First-principles data

formula	system	functional	remark	adsorption energy for molecular (undissociated) adsorption, negative if favourable [eV]
non-crystalline SiO2 with 4.1 surface OH groups per square nanometer	tricarbonyl(trimethylenemethane)ruthenium adsorbed on a full inhibitor layer of 1,3-dimethylimidazol-2-ylidene (bound by IMe + H* → C5H9N2*; 0.7 per nm²), simulation cell cross-section 1.45 nm²	r2SCAN+rVV10	not checked against measurements; one patch of a glass that a learned potential made; the slab has a lower form	-0.71